| crystal | system | functional | remark | result |
|---|---|---|---|---|
| α-cristobalite SiO2(101) at a hydroxyl coverage of 4.9 nm⁻² (one OH per silanol Si) | reaction O-Si(OEt)3* + NH2 → O-Si(OEt)2(OCHMe)* + NH3 (hydrogen abstraction by a radical; following O-H* + Si(OEt)4 → O-Si(OEt)3* + EtOH; the grafted Si is bonded to one O of the surface), 1.63 nm² surface cell | HSE06-D3(BJ)//r2SCAN+rVV10 | not checked against measurements; depends by tenths of an eV on whether the radical is hydrogen-bonded; depends on whether the radical takes a hydrogen bond | transition-state energy above the adsorbed reactants 0.25 eV; ETS relative to the separated reactants 0.10 eV; reverse barrier height measured from the adsorbed product state 0.85 eV; overall barrier Eb (biggest climb from any state to a downstream state, up to and including desorption) 0.26 eV |
| Br-terminated Ge(100)-(2×1) (one Br per dimer atom) | etch step (*Ge)GeBr3 + HBr(g) → *GeH + GeBr4(g) (HBr breaking the last Ge-Ge back bond; once the site has reacted with 2 Br2), 1.28 nm² supercell | rev-vdW-DF2//r2SCAN+rVV10 | r2SCAN+rVV10 missed its lab check on barriers; a barrierless path may exist; a higher saddle may lie on the way; includes the strain of a crowded layer; other bonds change too; the saddle covers only a later part of the step | reaction barrier relative to the initial structure of the pathway 0.84 eV; barrier height relative to the separated reactants -0.30 eV |